{"compound": "ScInN2", "space_group": "Pmm2", "method": "PBEsol", "maximum distance from N to its first-shell neighbors [Å]": 2.333}